Calculated properties

Crystal	Symmetry	System	Method	Remark	Ti-site bond length averaged over the 7 nearest neighbours [Å]
TiO2	No. 29	keeping the ZrO2 lattice	GGA-PBE	doubtful: the result may have an error that comes from the set-up or the analysis	2.158